With r2SCAN, we obtain for tetragonal Sc₅Rh₂Pt (I4/mcm) a mean Sc Bader volume of 12.4 Å3, a mean Rh Bader volume of 27.2 Å3 and a mean Pt Bader volume of 38.8 Å3.